First-principles data

Q: What does harmonic transition-state theory on r2SCAN+rVV10//rev-vdW-DF2 give for the reaction MoO2I2* + Si* → MoO2I* + SiI* on Mo(110) (remark: the same calculation in rev-vdW-DF2 missed its lab check on barriers)?
A: The log10 of the forward rate constant in s⁻¹ (200 °C, per site at unit coverages) is -3.3, the log10 of the forward rate constant in s⁻¹ (300 °C, per site at unit coverages) is -0.4 and the log10 of the forward rate constant in s⁻¹ (400 °C, per site at unit coverages) is 1.6.

Q: What does DFT (r2SCAN) give for an O atom (bonded to 2 In, 1 Ga and 1 Zn; to 1 In, 1 Ga and 2 Zn without the defect; 2.81 Å from the defect) at interstitial H (charge -1; as H on metal; nearest metals Zn at 1.6 Å, Zn at 1.7 Å, In at 3.2 Å, In at 3.2 Å and Ga at 3.3 Å) in amorphous InGaZnO4 (remark: such values missed their lab check; a learned potential made the glass; usually not the lowest form at this charge)?
A: The quadrupole coupling C_Q of ¹⁷O is 0.78 MHz and the field-gradient asymmetry η is 0.12.

Task: estimate the CCSD(T)//ωB97X-D3(BJ) result for electron-impact cracking of NbO2(OH) gas to NbO2⁺ + OH + 2e⁻ (remark: not checked against measurements; some of this molecule's thresholds have a large triples correction).
Answer: thermochemical threshold energy at 0 K 12.70 eV

Task: estimate the PBEsol on rescaled r2SCAN geometries result for the F_Cu + O_i defect complex in Cu (space group Fm-3m) (supercell, N_sites = 108) (remark: not checked against measurements; the interaction reaches far, so further shells and periodic images may matter; only an order of magnitude, with no vibrational entropy).
Answer: log10 of the equilibrium pairing constant (the pairs' concentration over the product of the lone atoms', all per host atom, in dilute solution at 100 °C) 9.4 and log10 of the equilibrium pairing constant (the pairs' concentration over the product of the lone atoms', all per host atom, in dilute solution at 400 °C) 4.9

Q: What does rev-vdW-DF2 give for the reaction Rh(CH2CHCH2)(CO)2* → Rh(CO)2* + CH2CHCH2* on Rh(211) (remark: this method missed its lab check; an earlier saddle may be higher)?
A: The activation barrier from the adsorbed reactant is 0.04 eV and the energy of the transition state relative to the gas-phase reactant is -4.26 eV.

Q: What does HSE06 on r2SCAN geometries give for an O atom (bonded to 1 Ga and 2 Zn; 2.98 Å from the defect) at an O vacancy holding two H (charge +2; as one H on metal and a hydroxyl; the missing O was bonded to 2 Ga and 1 Zn; nearest metals Ga at 1.8 Å, Ga at 1.9 Å, Zn at 2.3 Å, Zn at 2.7 Å and Zn at 3.6 Å) in amorphous Ga-Zn-O with Ga:Zn = 1:2 (remark: such values missed their lab check; a learned potential made the glass)?
A: The quadrupole coupling C_Q of ¹⁷O is 4.54 MHz.

Q: What does hybrid DFT (HSE06) give for the (V(O) + V(O)) complex in ordered Hf0.5Zr0.5O2 (space group Pc) (polar orthorhombic phase, Hf and Zr in alternate (001) planes, charge +1, spin 1/2, on the O site with 1 Hf and 2 Zr at a mean 2.11 Å and the O site with 2 Hf and 2 Zr at a mean 2.19 Å, about C1 symmetry, nucleus: Zr with 5 O at 2.03 to 2.29 Å, 3.93 Å from the atom with the most spin) (remark: the isotropic part is numerically unsure by about 3 MHz; the isotropic part lacks core polarization)?
A: The principal ⁹¹Zr hyperfine value (smallest in size) is -10.5 MHz, the principal ⁹¹Zr hyperfine value (middle in size) is -13.1 MHz and the principal ⁹¹Zr hyperfine value (largest in size) is -40.9 MHz.

Task: estimate the r2SCAN+rVV10 in VASP result for C2H4 adsorbed on bare α-quartz SiO2(0001) with siloxane-bridge termination (non-dissociative adsorption, θ = 0.70 nm⁻²) (remark: not checked against measurements).
Answer: adsorption energy (negative if bound) -0.18 eV

Task: estimate the HSE06 (relaxed in HSE06) result for O-site F in amorphous In-Zn mixed oxide ([In]:[Zn] = 1:2) (at an O site with original Zn–O bonds of 1.96 and 2.03 Å and In–O bonds of 2.06 and 2.46 Å, EF at the CBM, referenced to ½F2 and ½O2) (remark: a learned potential made the glass; not checked against measurements; one site in one model).
Answer: formation energy (charge -1) -0.05 eV

Q: What does r2SCAN+rVV10 give for the etch step (*Si)2(*SiF)Si• + CH2F2(g) → (*Si)2(*SiF)SiF + CH2F(g) (the dangling bond taking F from CH2F2) on Si(100)-(2×1), with one F on each dimer atom (1.18 nm² cell)?
A: The zero-point correction to the activation barrier (from the adsorbed state) is -0.08 eV, the zero-point correction to the transition-state energy (relative to the separated reactants) is -0.05 eV, the zero-point correction to the adsorption energy before reaction is 0.03 eV and the zero-point correction to the reaction energy (from the separated reactants to the separated products) is -0.15 eV.

Q: What does optB88-vdW//rev-vdW-DF2 give for the reaction 1.321 NbSi2(s) + NbF5(g) → 0.4643 Nb5Si3(s) + 5/4 SiF4(g) (remark: this method missed its lab check, putting depositions too far uphill)?
A: The electronic reaction energy is -1.94 eV, the reaction free energy with each gas at 1 bar (200 °C) is -1.92 eV, the reaction free energy with each gas at 1 bar (300 °C) is -1.92 eV and the reaction free energy with each gas at 1 bar (400 °C) is -1.92 eV.

Task: estimate the r2SCAN ΔSCF on r2SCAN+rVV10 geometries result for a Cl atom (in Cl2Si; bonded to Si, and to Ru of the surface) of reacted SiCl4 (split into Cl2Si (on O and Ru) and 2 × Cl (on Ru)) on O-precovered Ru(0001) (0.25 ML, hcp sites, 2×2) (areal coverage of 0.99 per square nanometer) (remark: its lab check passed, but had no case like this; other products may be lower).
Answer: core-level Cl 2p3/2 binding energy (from the Fermi level, calibrated to one measured line) 198.77 eV